* Fe7Rh in Im-3m: r²SCAN nearest neighbours (Fe–Fe) 2.51 Å, nearest neighbours (Fe–Rh) 2.51 Å
* YZr2Ru in Immm: r²SCAN nearest neighbours (Zr–Ru) 2.71 Å, nearest neighbours (Y–Ru) 3.06 Å